Relaxed structures from a DFT study of interstitial O near the interface of amorphous HfO2 on amorphous InGaZnO4

They can include metastable forms and reference structures, such as a clean host or a free molecule. Learned potentials proposed many of the starting structures, and made any amorphous part.

A periodic cell (Ga20Hf40In20O161Zn20, charge -2), relaxed in r2SCAN:
261
Lattice="11 0 0 0 11 0 0 0 26.3517" pbc="T T T"
O 7.886 1.02 0.106
O 6.069 8.452 0.09
In 1.826 9.332 0.15
O 4.382 5.75 0.501
O 5.101 0.165 0.591
Ga 0.918 4.374 0.708
In 9.53 2.222 0.859
O 10.431 5.644 0.933
O 3.438 8.227 0.917
Zn 5.212 2.097 1.011
O 0.298 7.977 1.061
Zn 7.018 7.561 1.596
O 7.648 9.763 1.583
O 7.209 5.472 1.651
In 9.751 9.607 1.829
O 0.8 10.286 1.836
In 1.895 1.062 1.941
In 4.841 9.589 1.891
Zn 7.264 0.615 2.046
O 0.78 2.881 1.996
O 1.866 5.375 2.018
Ga 9.011 5.538 2.23
O 3.667 2.183 2.257
In 3.647 6.614 2.331
O 8.837 7.481 2.307
O 6.618 2.458 2.38
Ga 0.641 6.779 2.435
O 9.261 0.906 2.644
O 9.227 3.693 2.633
Zn 6.168 4.271 2.771
O 5.432 7.766 2.827
Zn 2.925 3.796 2.911
O 3.212 10.457 2.935
O 1.906 7.799 3.265
O 5.871 10.895 3.42
O 4.526 4.865 3.489
Ga 1.591 9.614 3.574
Zn 4.25 0.97 3.741
O 10.462 5.947 3.654
Zn 8.122 2.493 3.816
In 0.106 3.876 3.785
O 10.346 9.342 3.92
O 1.212 0.668 4.103
O 7.689 6.009 4.547
In 9.162 7.63 4.502
In 10.184 0.427 4.58
O 1.99 4.03 4.619
In 5.843 7.211 4.788
Ga 6.863 10.397 4.85
O 3.716 6.826 4.925
O 7.338 8.679 5.031
O 6.816 3.247 5.098
O 8.177 0.694 5.244
O 10.189 2.679 5.195
O 3.738 1.772 5.421
O 2.046 9.463 5.456
In 3.674 4.801 5.555
Ga 7.281 4.817 5.888
In 2.014 0.653 6.084
Zn 5.438 2.179 6.073
Ga 2.99 8.016 6.077
O 5.968 0.101 6.326
O 5.652 5.606 6.329
O 9.929 7.545 6.47
O 10.949 10.778 6.489
O 4.747 8.481 6.697
Zn 0.399 8.831 6.749
Ga 10.62 3.086 6.937
Ga 7.73 1 7.084
O 0.073 4.793 7.432
O 8.343 4.912 7.4
O 1.834 7.438 7.371
Ga 4.862 10.154 7.459
O 0.987 1.956 7.597
O 3.283 4.505 7.576
Ga 9.76 6.124 7.576
O 6.446 2.246 7.729
Zn 5.531 6.974 7.727
O 3.133 10.749 7.705
O 9.18 2.191 7.761
Zn 1.746 5.628 8.079
O 8.442 10.614 8.072
In 10.388 0.413 8.427
O 7.179 7.274 8.671
O 0.579 9.547 8.813
In 7.779 3.477 8.924
O 5.728 10.411 9.037
Zn 1.995 2.307 9.16
In 7.538 9.194 9.243
Ga 2.359 10.008 9.242
Ga 4.185 4.539 9.263
O 4.489 6.452 9.252
O 10.232 6.702 9.316
Zn 5.485 1.396 9.438
O 3.911 2.682 9.548
O 6.073 4.479 9.995
O 3.618 8.911 9.989
O 2.385 5.397 10.099
Ga 10.866 8.359 10.056
O 2.115 0.482 10.262
O 7.159 1.965 10.284
O 10.082 0.936 10.392
In 6.306 6.592 10.549
Ga 3.129 7.143 10.535
O 9.019 3.97 10.56
O 9.241 9.052 10.587
Ga 9.603 5.701 10.755
O 1.31 2.785 10.93
O 1.369 7.908 11.03
O 6.459 8.758 11.066
Ga 4.905 9.84 11.089
O 5.021 0.671 11.288
In 8.309 0.643 11.354
Zn 0.63 0.585 11.554
In 3.355 1.847 11.557
Ga 1.674 4.434 11.645
O 8.158 6.441 11.589
Zn 6.737 3.319 11.716
O 10.97 5.242 11.879
O 4.518 6.738 11.864
O 3.452 3.914 12.153
In 9.866 3.215 12.419
In 8.537 8.435 12.537
O 0.232 9.906 12.509
O 4.221 9.409 12.764
O 7.915 2.148 12.872
Ga 4.431 5.227 12.884
Ga 1.03 8.289 12.926
O 7.956 10.471 12.977
O 6.154 4.526 13.121
O 10.734 1.509 13.154
O 2.581 0.974 13.266
O 1.974 6.652 13.361
O 10.342 7.488 13.355
Zn 5.486 8.238 13.493
O 1.078 3.876 13.556
Zn 7.72 5.754 13.747
O 7.184 7.586 13.826
O 9.326 4.559 13.948
Zn 10.301 10.664 13.958
Hf 0.139 5.713 14.102
Zn 3.251 10.303 14.125
Hf 1.389 2.081 14.437
Hf 7.379 0.919 14.588
O 4.201 5.492 14.706
O 1.831 8.833 14.668
O 5.608 2.226 15.017
Hf 2.935 7.125 15.236
O 4.692 8.177 15.31
O 8.94 10.827 15.327
Hf 5.594 4.199 15.413
O 0.643 0.269 15.457
O 8.373 2.289 15.71
O 7.284 5.147 15.698
O 1.506 5.72 15.7
O 6.059 10.787 15.678
O 2.835 2.599 15.791
O 0.049 2.724 15.898
O 10.059 5.948 15.883
O 3.295 10.729 16.01
Hf 9.123 4.177 16.213
Hf 4.495 1.236 16.493
Hf 9.96 1.091 16.551
Hf 1.317 9.691 16.698
Hf 5.868 8.986 16.752
O 7.552 8.003 16.899
O 2.438 7.864 17.086
O 10.803 8.214 17.089
O 5.278 4.205 17.31
Hf 1.695 3.268 17.444
Hf 0.451 6.295 17.412
O 10.76 4.235 17.625
O 10.533 10.562 17.754
O 5.136 7.354 17.906
O 5.827 1.475 17.972
O 8.276 4.537 17.989
Hf 6.818 6.059 18.143
Hf 9.063 8.721 18.122
O 3.431 2.21 18.212
O 1.959 5.131 18.213
O 9.349 1.906 18.288
O 2.261 10.216 18.325
O 5.114 9.896 18.439
O 7.977 10.371 18.461
O 1.008 1.909 18.674
Hf 3.611 8.434 18.982
Hf 5.153 3.175 19.156
O 8.199 7.14 19.19
O 10.628 6.054 19.347
Hf 9.801 3.7 19.37
Hf 9.813 0.347 19.631
Hf 6.415 0.286 19.67
Hf 2.593 0.78 19.654
O 6.016 5.156 19.652
O 1.777 7.678 19.69
O 10.073 9.041 19.906
O 6.965 2.369 20.002
O 3.424 4.706 20.053
O 4.574 1.199 20.32
Hf 1.615 5.617 20.271
O 3.061 9.871 20.546
O 0.666 0.137 20.634
O 9.848 2.089 20.747
O 0.483 3.99 20.69
O 8.667 4.679 20.682
O 4.386 7.588 20.689
O 8.209 0.121 20.836
Hf 9.306 6.615 20.972
Hf 0.9 9.049 20.996
O 5.137 3.512 21.198
O 2.403 2.048 21.343
O 6.054 9.97 21.381
Hf 4.526 5.531 21.5
Hf 7.181 3.577 21.654
Hf 0.494 2.212 21.84
O 0.173 7.113 21.762
O 7.932 7.856 21.811
O 2.538 6.006 22.055
Hf 4.288 9.187 22.14
O 6.46 5.398 22.296
Hf 7.978 9.787 22.341
Hf 4.186 2.146 22.407
O 10.094 9.629 22.539
O 2.162 8.72 22.599
O 4.089 0.084 22.942
O 8.994 5.815 22.946
O 6.183 2.206 22.983
O 8.537 3.08 23.188
O 4.029 4.215 23.203
O 5.131 7.781 23.395
O 0.71 0.806 23.471
O 0.346 3.363 23.494
Hf 1.523 7.018 23.454
Hf 7.23 6.805 23.594
O 8.561 0.222 23.988
O 7.518 8.803 24.136
O 3.285 2.043 24.339
Hf 9.682 4.405 24.281
Hf 10.436 10.448 24.342
Hf 7.377 1.939 24.573
O 0.096 6.026 24.613
O 6.124 0.21 24.679
O 2.942 6.354 24.733
O 0.583 8.651 24.844
O 5.836 5.855 24.881
Hf 4.114 0.222 25.002
Hf 1.219 2.08 25.033
O 3.543 9.319 25.018
Hf 4.036 4.397 25.17
O 8.444 6.345 25.361
Hf 4.503 7.451 25.456
O 8.307 3.539 25.656
O 5.586 3.109 25.754
Hf 7.342 10.001 25.813
O 10.753 0.871 25.892
O 10.787 3.412 25.92
Hf 10.161 7.28 25.858
O 2.31 3.713 26.012
O 9.371 9.312 25.965
O 2.33 0.529 26.209
Zn 6.935 4.868 26.17

A periodic cell (Ga20Hf40In20O161Zn20, charge -2), relaxed in r2SCAN:
261
Lattice="11 0 0 0 11 0 0 0 26.3517" pbc="T T T"
O 7.888 1.076 0.071
O 6.059 8.455 0.117
In 1.748 9.362 0.222
O 5.195 0.153 0.53
O 4.393 5.758 0.497
Ga 0.87 4.405 0.719
O 3.428 8.309 0.769
In 9.528 2.227 0.857
Zn 5.245 2.093 1.01
O 10.394 5.671 0.955
O 0.204 8.025 1.127
Zn 6.985 7.533 1.582
O 7.634 9.809 1.571
O 7.196 5.461 1.666
In 4.853 9.606 1.848
In 1.886 1.092 1.917
In 9.711 9.621 1.853
O 0.762 10.337 1.865
Zn 7.273 0.646 2.045
O 0.769 2.901 1.999
O 1.841 5.413 2.012
O 3.668 2.197 2.221
Ga 8.987 5.558 2.271
In 3.625 6.65 2.262
O 8.781 7.494 2.331
O 6.628 2.471 2.376
Ga 0.624 6.81 2.465
O 9.262 0.925 2.651
O 9.226 3.712 2.652
Zn 6.165 4.268 2.819
O 5.381 7.781 2.807
Zn 2.925 3.82 2.88
O 3.213 10.482 2.872
O 1.946 7.852 3.183
O 5.857 10.909 3.403
O 4.509 4.892 3.474
Ga 1.615 9.654 3.577
Zn 4.238 0.983 3.723
O 10.458 5.976 3.68
Zn 8.138 2.49 3.83
In 0.099 3.89 3.797
O 10.321 9.345 3.931
O 1.229 0.664 4.109
O 7.676 6.011 4.533
In 9.131 7.648 4.524
In 10.193 0.427 4.588
O 1.99 4.027 4.593
In 5.806 7.207 4.766
Ga 6.849 10.406 4.832
O 3.683 6.827 4.93
O 7.299 8.68 5.013
O 6.795 3.266 5.064
O 8.176 0.694 5.237
O 10.194 2.671 5.197
O 3.738 1.774 5.408
O 2.065 9.461 5.445
In 3.662 4.804 5.545
Ga 7.273 4.822 5.882
In 2.026 0.651 6.096
Zn 5.437 2.18 6.067
Ga 2.993 8.018 6.098
O 5.961 0.105 6.309
O 5.644 5.612 6.312
O 9.917 7.547 6.483
O 10.966 10.765 6.489
O 4.753 8.475 6.695
Zn 0.399 8.819 6.766
Ga 10.624 3.076 6.944
Ga 7.729 0.984 7.085
O 0.072 4.789 7.42
O 8.345 4.898 7.385
O 1.827 7.43 7.376
Ga 4.877 10.149 7.454
O 0.998 1.951 7.598
O 3.283 4.487 7.564
Ga 9.755 6.118 7.583
O 6.453 2.245 7.71
Zn 5.551 6.97 7.721
O 3.143 10.731 7.707
O 9.187 2.175 7.76
O 8.456 10.59 8.048
Zn 1.748 5.612 8.082
In 10.397 0.393 8.423
O 7.199 7.257 8.663
O 0.6 9.53 8.82
In 7.783 3.464 8.916
O 5.755 10.407 9.017
Zn 2.001 2.289 9.172
O 4.489 6.442 9.227
In 7.548 9.184 9.239
Ga 4.192 4.526 9.25
O 10.246 6.679 9.321
Ga 2.381 9.998 9.256
Zn 5.482 1.375 9.448
O 3.919 2.672 9.559
O 6.082 4.473 9.981
O 3.633 8.908 10.027
O 2.398 5.37 10.091
Ga 10.886 8.34 10.063
O 2.12 0.473 10.265
O 7.166 1.94 10.262
O 10.105 0.911 10.38
In 6.311 6.584 10.547
Ga 3.142 7.122 10.522
O 9.008 3.954 10.572
O 9.257 9.037 10.575
Ga 9.606 5.682 10.762
O 1.316 2.77 10.936
O 1.387 7.874 11.034
O 6.471 8.733 11.05
Ga 4.925 9.808 11.145
O 5.008 0.643 11.283
In 8.336 0.637 11.344
Zn 0.641 0.538 11.561
In 3.357 1.832 11.583
Ga 1.683 4.418 11.644
O 8.167 6.437 11.589
Zn 6.788 3.318 11.693
O 4.518 6.717 11.835
O 10.978 5.221 11.879
O 3.447 3.899 12.19
In 9.892 3.192 12.435
In 8.57 8.42 12.527
O 0.233 9.85 12.503
O 7.945 2.139 12.844
O 4.303 9.405 12.845
Ga 4.437 5.233 12.876
Ga 1.063 8.25 12.939
O 7.888 10.438 12.927
O 10.706 1.435 13.129
O 6.186 4.53 13.094
O 2.546 0.927 13.263
O 2 6.599 13.365
O 10.369 7.454 13.358
O 1.022 3.811 13.553
Zn 5.58 8.318 13.65
Zn 7.746 5.752 13.778
O 7.248 7.576 13.859
O 9.306 4.547 13.96
Zn 10.335 10.595 13.978
Hf 0.171 5.678 14.103
Zn 3.276 10.3 14.177
Hf 7.344 0.852 14.534
Hf 1.337 2.008 14.451
O 4.263 5.454 14.71
O 1.894 8.801 14.659
O 5.579 2.107 14.794
Hf 2.978 7.087 15.247
Hf 5.648 4.078 15.282
O 8.921 10.763 15.28
O 4.714 8.162 15.411
O 0.625 0.213 15.484
O 8.279 2.244 15.699
O 1.571 5.633 15.692
O 6.075 10.738 15.694
O 2.741 2.511 15.801
O 10.916 2.655 15.841
O 7.239 5.124 15.833
O 10.112 5.915 15.875
O 3.329 10.736 16.063
Hf 9.212 4.097 16.187
Hf 9.884 1.024 16.534
Hf 4.523 1.3 16.463
Hf 1.369 9.661 16.758
O 7.594 8.044 16.902
Hf 5.874 8.997 16.871
O 5.057 3.566 17.021
O 2.388 7.738 17.086
O 10.827 8.183 17.1
Hf 0.55 6.277 17.377
Hf 1.727 3.205 17.497
O 10.858 4.211 17.563
O 10.507 10.539 17.769
O 5.241 7.21 17.895
O 5.804 1.227 18.002
O 8.472 4.552 17.964
Hf 7.024 6.06 17.989
Hf 9.122 8.741 18.138
O 9.343 1.924 18.258
O 3.397 2.127 18.284
O 1.996 5.002 18.341
O 2.195 10.289 18.366
O 7.988 10.364 18.493
O 5.175 9.658 18.673
O 0.943 1.95 18.776
Hf 5.261 3.003 19.062
O 6.178 4.833 19.217
O 8.248 7.137 19.184
Hf 3.79 8.027 19.217
Hf 9.918 3.719 19.341
O 10.674 6.068 19.312
Hf 9.803 0.384 19.623
Hf 2.599 0.739 19.713
O 1.759 7.784 19.729
Hf 6.378 0.148 19.776
O 3.602 5.956 19.889
O 10.096 9.038 19.94
O 6.928 2.283 20.058
Hf 1.579 5.777 20.305
O 4.59 1.2 20.372
O 8.714 4.69 20.642
O 0.626 0.181 20.696
O 9.827 2.129 20.73
O 0.525 4.039 20.727
O 3.007 9.888 20.697
O 8.233 0.083 20.855
O 4.843 3.742 20.99
Hf 9.322 6.636 20.955
O 4.654 7.834 20.965
Hf 0.907 9.119 21.051
O 2.388 2.123 21.337
Hf 7.155 3.651 21.538
O 6.057 10.062 21.591
Hf 4.497 5.795 21.701
O 0.198 7.079 21.739
Hf 0.481 2.245 21.816
O 7.968 7.888 21.823
O 6.485 5.478 22.142
O 2.45 5.877 22.161
Hf 4.153 2.317 22.368
Hf 4.206 9.316 22.366
Hf 7.98 9.812 22.386
O 10.134 9.592 22.61
O 2.13 8.688 22.685
O 4.038 0.29 22.928
O 6.146 2.385 22.903
O 8.986 5.838 22.935
O 8.514 3.134 23.098
O 4.105 4.306 23.257
O 5.065 7.526 23.321
O 0.704 0.838 23.483
O 0.334 3.379 23.506
Hf 1.477 6.992 23.507
Hf 7.226 6.824 23.564
O 8.578 0.253 23.981
O 7.364 8.828 24.138
Hf 9.664 4.417 24.241
O 3.269 2.174 24.368
Hf 10.443 10.475 24.368
Hf 7.361 2.006 24.498
O 6.143 0.318 24.607
O 0.044 6.046 24.648
O 3.88 9.361 24.682
O 2.907 6.389 24.789
O 5.868 5.828 24.882
O 0.594 8.671 24.919
Hf 4.142 0.318 24.962
Hf 1.204 2.13 25.019
Hf 4.027 4.377 25.219
O 8.409 6.411 25.355
Hf 4.546 7.443 25.385
O 8.286 3.576 25.587
O 5.583 3.096 25.747
Hf 7.29 10.062 25.812
O 10.802 0.889 25.938
O 10.75 3.437 25.921
Hf 10.112 7.305 25.891
O 9.318 9.333 25.939
O 2.272 3.74 26.053
O 2.377 0.454 26.18
Zn 6.949 4.886 26.183

A periodic cell (Ga20Hf40In20O161Zn20, charge -2), relaxed in r2SCAN:
261
Lattice="11 0 0 0 11 0 0 0 26.3517" pbc="T T T"
O 7.942 0.959 0.103
O 6.124 8.382 0.065
In 1.874 9.274 0.156
O 4.443 5.694 0.477
O 5.145 0.118 0.592
Ga 0.973 4.33 0.704
In 9.577 2.176 0.863
O 10.464 5.587 0.913
O 3.492 8.172 0.917
Zn 5.253 2.057 1.014
O 0.344 7.919 1.054
Zn 7.057 7.512 1.593
O 7.671 9.713 1.574
O 7.247 5.419 1.656
In 9.784 9.576 1.824
O 0.841 10.238 1.829
In 1.932 1.02 1.93
In 4.881 9.548 1.897
Zn 7.302 0.572 2.041
O 0.831 2.849 1.999
O 1.91 5.342 2.01
Ga 9.055 5.49 2.215
O 3.704 2.147 2.251
In 3.697 6.563 2.315
O 8.879 7.438 2.289
O 6.658 2.416 2.386
Ga 0.687 6.741 2.44
O 9.308 0.836 2.617
O 9.262 3.641 2.634
Zn 6.207 4.231 2.81
O 5.474 7.725 2.819
Zn 2.961 3.748 2.931
O 3.244 10.421 2.929
O 1.944 7.766 3.268
O 5.899 10.861 3.419
O 4.549 4.846 3.495
O 10.492 5.907 3.641
Ga 1.621 9.581 3.57
Zn 4.279 0.932 3.739
Zn 8.141 2.473 3.836
In 0.141 3.84 3.782
O 10.373 9.312 3.913
O 1.23 0.657 4.085
In 9.186 7.606 4.488
In 10.2 0.404 4.562
O 2.018 4.022 4.625
O 7.707 6.006 4.558
In 5.872 7.22 4.796
O 3.754 6.844 4.935
Ga 6.883 10.398 4.866
O 7.37 8.681 5.029
O 6.808 3.272 5.076
O 8.184 0.721 5.226
O 10.204 2.667 5.194
O 3.75 1.752 5.402
O 2.065 9.468 5.45
In 3.685 4.828 5.564
Ga 7.285 4.824 5.902
In 2.017 0.662 6.072
Zn 5.43 2.202 6.066
Ga 3.014 8.032 6.083
O 5.979 0.118 6.33
O 5.663 5.623 6.345
O 9.946 7.539 6.457
O 10.955 10.773 6.465
O 4.756 8.519 6.713
Zn 0.412 8.827 6.74
Ga 10.621 3.093 6.936
Ga 7.714 1.033 7.079
O 0.068 4.8 7.436
O 8.333 4.935 7.42
O 1.84 7.447 7.358
Ga 4.857 10.195 7.476
O 0.986 1.961 7.591
O 3.281 4.535 7.58
Ga 9.76 6.136 7.581
O 6.432 2.289 7.721
Zn 5.53 7.001 7.732
O 3.123 10.782 7.71
O 9.165 2.215 7.751
O 8.42 10.622 8.034
Zn 1.736 5.648 8.082
In 10.371 0.411 8.386
O 7.161 7.329 8.686
O 0.572 9.565 8.797
In 7.772 3.502 8.937
O 5.705 10.482 9.061
Zn 1.974 2.34 9.168
Ga 4.165 4.587 9.276
O 4.467 6.496 9.257
O 10.207 6.725 9.319
In 7.509 9.255 9.267
Ga 2.337 10.059 9.253
Zn 5.443 1.465 9.471
O 3.88 2.745 9.585
O 6.053 4.527 10.025
Ga 10.842 8.393 10.048
O 3.599 8.965 9.998
O 2.354 5.458 10.099
O 2.095 0.533 10.275
O 10.076 0.949 10.329
O 7.136 2.006 10.284
Ga 3.099 7.2 10.538
O 8.974 4.015 10.602
In 6.27 6.652 10.552
O 9.218 9.078 10.581
Ga 9.549 5.752 10.766
O 1.284 2.857 10.923
O 1.343 7.966 11.026
O 6.405 8.803 11.074
Ga 4.872 9.923 11.095
O 4.952 0.756 11.312
In 8.347 0.744 11.364
Zn 0.599 0.646 11.541
In 3.286 1.93 11.619
Ga 1.614 4.511 11.642
O 8.113 6.506 11.606
Zn 6.712 3.393 11.717
O 10.923 5.328 11.896
O 4.487 6.81 11.88
O 3.368 4.002 12.207
In 9.825 3.302 12.502
In 8.511 8.505 12.54
O 0.186 9.951 12.492
O 4.182 9.518 12.78
O 7.862 2.226 12.884
Ga 4.366 5.312 12.91
Ga 1.003 8.354 12.924
O 7.834 10.521 12.898
O 10.652 1.523 13.065
O 6.097 4.588 13.16
O 2.471 1.132 13.347
O 1.948 6.717 13.338
O 10.305 7.567 13.389
Zn 5.468 8.343 13.467
O 0.927 3.927 13.597
Zn 7.629 5.841 13.745
O 7.157 7.667 13.857
Zn 10.252 10.725 13.935
O 9.178 4.672 13.96
Hf 0.094 5.798 14.118
Zn 3.197 10.447 14.117
Hf 7.226 0.941 14.526
Hf 1.221 2.153 14.575
O 1.827 8.931 14.646
O 4.154 5.529 14.742
O 5.422 2.198 14.838
Hf 2.938 7.242 15.213
O 8.799 10.814 15.238
O 4.724 8.232 15.292
Hf 5.501 4.154 15.369
O 0.506 0.328 15.473
O 10.504 2.68 15.606
O 1.478 5.903 15.669
O 5.971 10.816 15.698
O 8.024 2.263 15.807
O 7.112 5.15 15.938
O 10.019 5.902 15.912
O 2.482 2.698 16.017
O 3.196 10.883 16.012
Hf 9.092 4.112 16.151
Hf 9.744 1.041 16.52
Hf 4.526 1.296 16.518
Hf 5.918 8.969 16.746
Hf 1.353 9.79 16.711
O 7.64 8.026 16.893
O 4.805 3.663 17.101
O 2.552 8.017 17.062
O 10.856 8.226 17.085
Hf 0.44 6.281 17.391
O 0.074 4.119 17.544
O 10.57 10.603 17.749
Hf 2.094 3.441 17.865
O 5.238 7.318 17.851
O 5.925 1.368 17.98
O 8.514 4.571 17.989
Hf 7.005 6.106 18.03
Hf 9.155 8.749 18.126
O 2.085 5.463 18.234
O 3.507 1.949 18.312
O 9.432 1.928 18.293
O 2.263 10.245 18.372
O 8.06 10.414 18.423
O 5.166 9.829 18.46
O 1.127 2.129 19.011
Hf 3.639 8.406 18.958
Hf 5.277 3.012 19.131
O 8.294 7.144 19.185
Hf 10.006 3.679 19.308
O 6.023 4.956 19.27
O 10.662 5.98 19.329
Hf 9.871 0.362 19.647
Hf 6.483 0.191 19.698
O 1.776 7.737 19.707
Hf 2.652 0.721 19.755
O 10.128 9.07 19.902
O 7.05 2.251 20.024
O 3.332 4.487 20.014
Hf 1.615 5.702 20.293
O 4.672 1.115 20.393
O 8.728 4.597 20.613
O 4.406 7.466 20.64
O 3.138 9.809 20.563
O 0.706 0.117 20.673
O 9.897 2.095 20.758
O 0.526 4.065 20.791
O 8.281 0.05 20.851
Hf 9.346 6.506 20.973
Hf 0.915 9.049 21.037
O 5.239 3.458 21.148
O 2.491 1.985 21.446
Hf 4.524 5.395 21.426
O 6.13 9.86 21.382
Hf 7.295 3.508 21.634
O 0.228 7.03 21.739
Hf 0.567 2.231 21.825
O 8.01 7.783 21.802
O 2.611 5.967 22.048
Hf 4.348 9.11 22.131
O 6.492 5.378 22.15
Hf 8.062 9.705 22.345
Hf 4.288 2.079 22.412
O 2.212 8.666 22.61
O 10.177 9.547 22.55
O 4.163 0.002 22.95
O 9.007 5.709 22.922
O 6.271 2.167 22.981
O 8.613 3.014 23.199
O 4.097 4.154 23.162
O 5.196 7.734 23.402
O 0.747 0.776 23.466
O 0.412 3.331 23.512
Hf 1.576 6.968 23.461
Hf 7.253 6.734 23.56
O 8.62 0.147 23.986
O 7.585 8.722 24.127
Hf 9.734 4.353 24.297
O 3.375 1.994 24.351
Hf 10.502 10.409 24.351
Hf 7.444 1.88 24.581
O 0.128 5.989 24.596
O 6.183 0.157 24.68
O 2.992 6.288 24.718
O 5.881 5.762 24.835
O 0.633 8.597 24.848
Hf 4.168 0.156 25.006
Hf 1.277 2.032 25.025
O 3.588 9.253 25.026
Hf 4.094 4.329 25.143
O 8.488 6.276 25.336
Hf 4.555 7.39 25.449
O 8.359 3.481 25.667
O 5.645 3.058 25.754
Hf 7.394 9.937 25.804
O 10.811 0.822 25.896
O 10.843 3.354 25.925
Hf 10.194 7.231 25.856
O 2.363 3.671 26.001
O 9.421 9.264 25.971
O 2.38 0.473 26.201
Zn 6.973 4.812 26.172
